Simulation summary

Within SevenNet-l3i5 (machine-learned potential), IrAl₃ in #12 is found to have a volume of 14.9 Å³ per atom.